* polar orthorhombic (Pca21) Hf<sub>0.5</sub>Zr<sub>0.5</sub>O<sub>2</sub> with Y on 12.5% of the cation sites and F on 6.25% of the anion sites, cell and ions relaxed to zero stress, single Hf<sub>14</sub>Zr<sub>14</sub>Y<sub>4</sub>O<sub>60</sub>F<sub>4</sub> SQS cell, single-domain state, 1 along the long axis, 3 along P measured from the fluorite phase: HSE06 (remark: not checked against measurements) stiffness coefficient C11 330 GPa, stiffness coefficient C22 384 GPa, stiffness coefficient C33 381 GPa, stiffness coefficient C23 128 GPa, stiffness coefficient C13 96 GPa, stiffness coefficient C12 129 GPa
* ZrO<sub>2</sub> (polar orthorhombic Pca2₁) doped with Tb on 18.8% of the cation sublattice and charge-balanced by vacancies on 4.69% of O sites, cell and ions relaxed to zero stress, single Zr<sub>26</sub>Tb<sub>6</sub>O<sub>61</sub> SQS cell, single-domain state, 1 along the long axis, 3 along P measured from the fluorite phase: r²SCAN+rVV10 (remark: not checked against measurements; the polar phase is strongly distorted; a more distorted form of the stress-free polar phase is lower) stiffness coefficient C11 308 GPa, stiffness coefficient C22 374 GPa, stiffness coefficient C33 368 GPa, stiffness coefficient C23 132 GPa, stiffness coefficient C13 101 GPa, stiffness coefficient C12 130 GPa
* wurtzite AlN with In on 8.33% of the cation sites and Gd on 8.33% of the cation sites, stress-free, one quasi-random Al40In4Gd4N48 cell, single domain: r2SCAN (remark: not checked against measurements) stiffness coefficient C11 336 GPa, stiffness coefficient C12 134 GPa, stiffness coefficient C13 108 GPa, stiffness coefficient C33 328 GPa, stiffness coefficient C44 97 GPa
* HfO<sub>2</sub> (polar orthorhombic Pca2₁) doped with Ho on 6.25% of the cation sublattice and charge-balanced by vacancies on 1.56% of O sites, cell and ions relaxed to zero stress, single Hf<sub>30</sub>Ho<sub>2</sub>O<sub>63</sub> SQS cell, single-domain state, 1 along the long axis, 3 along P measured from the fluorite phase: HSE06 (remark: not checked against measurements) stiffness coefficient C11 359 GPa, stiffness coefficient C22 402 GPa, stiffness coefficient C33 400 GPa, stiffness coefficient C23 130 GPa, stiffness coefficient C13 106 GPa, stiffness coefficient C12 140 GPa
* zinc- and germanium-codoped wurtzite GaN, with 12.5% and 12.5% of cation sites occupied, respectively, no applied stress, one SQS realization with cell contents Ga<sub>36</sub>Zn<sub>6</sub>Ge<sub>6</sub>N<sub>48</sub>, uniformly poled (one domain): PBEsol (remark: not checked against measurements) stiffness coefficient C11 328 GPa, stiffness coefficient C12 125 GPa, stiffness coefficient C13 92 GPa, stiffness coefficient C33 362 GPa, stiffness coefficient C44 86 GPa
* beryllium- and germanium-codoped wurtzite GaN, with 25% and 25% of cation sites occupied, respectively, no applied stress, one SQS realization with cell contents Ga<sub>24</sub>Be<sub>12</sub>Ge<sub>12</sub>N<sub>48</sub>, uniformly poled (one domain): HSE06 (remark: not checked against measurements) stiffness coefficient C11 372 GPa, stiffness coefficient C12 119 GPa, stiffness coefficient C13 91 GPa, stiffness coefficient C33 409 GPa, stiffness coefficient C44 109 GPa
* wurtzite-structure ZnO with 50% of its cation sites occupied by Ca, no applied stress, one SQS realization with cell contents Zn<sub>24</sub>Ca<sub>24</sub>O<sub>48</sub>, uniformly poled (one domain): r²SCAN+rVV10 (remark: not checked against measurements) stiffness coefficient C11 143 GPa, stiffness coefficient C12 111 GPa, stiffness coefficient C13 79 GPa, stiffness coefficient C33 97 GPa, stiffness coefficient C44 46 GPa
* polar orthorhombic (Pca21) ZrO2 with Ca on 6.25% of the cation sites and compensating vacancies on 3.12% of the O sites, (001) film at 0% biaxial strain, one quasi-random Zr30Ca2O62 cell, single domain, axis 1 the long one and 3 along the polarization as counted from fluorite: r²SCAN+rVV10 (remark: not checked against measurements; the polar phase is strongly distorted) stiffness coefficient C11 333 GPa, stiffness coefficient C22 409 GPa, stiffness coefficient C33 404 GPa, stiffness coefficient C23 136 GPa, stiffness coefficient C13 112 GPa, stiffness coefficient C12 133 GPa
* polar orthorhombic (Pca21) Hf0.25Zr0.75O2 with Ti on 6.25% of the cation sites, stress-free, one quasi-random Zr23Hf7Ti2O64 cell, single domain, axis 1 the long one and 3 along the polarization as counted from fluorite: HSE06 (remark: not checked against measurements) stiffness coefficient C11 284 GPa, stiffness coefficient C22 388 GPa, stiffness coefficient C33 385 GPa, stiffness coefficient C23 117 GPa, stiffness coefficient C13 68 GPa, stiffness coefficient C12 101 GPa
* cation-codoped polar orthorhombic HfO<sub>2</sub> containing Mg (6.25% of cation sites) and W (6.25% of cation sites), cell and ions relaxed to zero stress, single Hf<sub>28</sub>Mg<sub>2</sub>W<sub>2</sub>O<sub>64</sub> SQS cell, single-domain state, 1 along the long axis, 3 along P measured from the fluorite phase: LDA (remark: not checked against measurements) stiffness coefficient C11 393 GPa, stiffness coefficient C22 397 GPa, stiffness coefficient C33 386 GPa, stiffness coefficient C23 132 GPa, stiffness coefficient C13 120 GPa, stiffness coefficient C12 156 GPa
* lithium- and tantalum-codoped wurtzite GaN, with 16.7% and 16.7% of cation sites occupied, respectively, no applied stress, one SQS realization with cell contents Ga<sub>32</sub>Li<sub>8</sub>Ta<sub>8</sub>N<sub>48</sub>, uniformly poled (one domain): r²SCAN+rVV10 (remark: not checked against measurements) stiffness coefficient C11 249 GPa, stiffness coefficient C12 113 GPa, stiffness coefficient C13 85 GPa, stiffness coefficient C33 187 GPa, stiffness coefficient C44 73 GPa
* cation-codoped polar orthorhombic HfO<sub>2</sub> containing Ca (3.12% of cation sites) and Mo (3.12% of cation sites), cell and ions relaxed to zero stress, single Hf<sub>30</sub>CaMoO<sub>64</sub> SQS cell, single-domain state, 1 along the long axis, 3 along P measured from the fluorite phase: PBEsol (remark: not checked against measurements) stiffness coefficient C11 355 GPa, stiffness coefficient C22 380 GPa, stiffness coefficient C33 370 GPa, stiffness coefficient C23 125 GPa, stiffness coefficient C13 107 GPa, stiffness coefficient C12 137 GPa
* polar orthorhombic (Pca21) HfO<sub>2</sub> with Y on 3.12% of the cation sites and H on 1.56% of the anion sites, cell and ions relaxed to zero stress, single Hf<sub>31</sub>YO<sub>63</sub>H SQS cell, single-domain state, 1 along the long axis, 3 along P measured from the fluorite phase: LDA (remark: not checked against measurements) stiffness coefficient C11 422 GPa, stiffness coefficient C22 412 GPa, stiffness coefficient C33 398 GPa, stiffness coefficient C23 139 GPa, stiffness coefficient C13 134 GPa, stiffness coefficient C12 170 GPa
* Zn<sub>0.67</sub>Mg<sub>0.33</sub>O (wurtzite), Ge content 4.17% of cation sites, compensating cation vacancies 4.17% of cation sites, no applied stress, one SQS realization with cell contents Zn<sub>28</sub>Mg<sub>16</sub>Ge<sub>2</sub>O<sub>48</sub>, uniformly poled (one domain): HSE06 (remark: not checked against measurements) stiffness coefficient C11 187 GPa, stiffness coefficient C12 100 GPa, stiffness coefficient C13 83 GPa, stiffness coefficient C33 160 GPa, stiffness coefficient C44 45 GPa
* wurtzite-structure AlN with 8.33% of its cation sites occupied by Fe, no applied stress, one SQS realization with cell contents Al<sub>44</sub>Fe<sub>4</sub>N<sub>48</sub>, uniformly poled (one domain): LDA (remark: not checked against measurements; the gap is narrow, which makes responses unsure) stiffness coefficient C11 380 GPa, stiffness coefficient C12 145 GPa, stiffness coefficient C13 119 GPa, stiffness coefficient C33 358 GPa, stiffness coefficient C44 108 GPa
* cation-codoped polar orthorhombic ZrO<sub>2</sub> containing Sr (3.12% of cation sites) and Nb (6.25% of cation sites), cell and ions relaxed to zero stress, single Zr<sub>29</sub>Nb<sub>2</sub>SrO<sub>64</sub> SQS cell, single-domain state, 1 along the long axis, 3 along P measured from the fluorite phase: r2SCAN (remark: not checked against measurements) stiffness coefficient C11 323 GPa, stiffness coefficient C22 368 GPa, stiffness coefficient C33 360 GPa, stiffness coefficient C23 121 GPa, stiffness coefficient C13 93 GPa, stiffness coefficient C12 123 GPa
* polar orthorhombic (Pca21) HfO<sub>2</sub> with La on 12.5% of the cation sites and compensating vacancies on 3.12% of the O sites, with the dopants filling adjacent cation planes in turn, normal to the polar phase's b axis, at zero stress, Hf<sub>28</sub>La<sub>4</sub>O<sub>62</sub> supercell without domain walls, tensor axes: 1 long axis, 3 along P (P = 0 in fluorite): r2SCAN (remark: not checked against measurements) stiffness coefficient C11 310 GPa, stiffness coefficient C22 350 GPa, stiffness coefficient C33 358 GPa, stiffness coefficient C23 119 GPa, stiffness coefficient C13 98 GPa, stiffness coefficient C12 122 GPa
* wurtzite Zn0.67Mg0.33O with In on 4.17% of the cation sites and compensating vacancies on 2.08% of the cation sites, stress-free, one quasi-random Zn29Mg16In2O48 cell, single domain: r²SCAN+rVV10 (remark: not checked against measurements) stiffness coefficient C11 197 GPa, stiffness coefficient C12 120 GPa, stiffness coefficient C13 102 GPa, stiffness coefficient C33 159 GPa, stiffness coefficient C44 43 GPa
* HfO<sub>2</sub> (polar orthorhombic Pca2₁) doped with Mg on 6.25% of the cation sublattice and charge-balanced by vacancies on 3.12% of O sites, ε<sub>biax</sub> = -2%, (111) film, one Hf<sub>30</sub>Mg<sub>2</sub>O<sub>62</sub> SQS, monodomain, axes: 1 long, 3 along P (P = 0 in fluorite): LDA (remark: not checked against measurements) stiffness coefficient C11 421 GPa, stiffness coefficient C22 411 GPa, stiffness coefficient C33 410 GPa, stiffness coefficient C23 150 GPa, stiffness coefficient C13 146 GPa, stiffness coefficient C12 182 GPa
* polar orthorhombic (Pca21) HfO2 with Sr on 3.12% of the cation sites and W on 3.12% of the cation sites, stress-free, one quasi-random Hf30SrWO64 cell, single domain, axis 1 the long one and 3 along the polarization as counted from fluorite: PBEsol (remark: not checked against measurements) stiffness coefficient C11 351 GPa, stiffness coefficient C22 380 GPa, stiffness coefficient C33 366 GPa, stiffness coefficient C23 127 GPa, stiffness coefficient C13 107 GPa, stiffness coefficient C12 139 GPa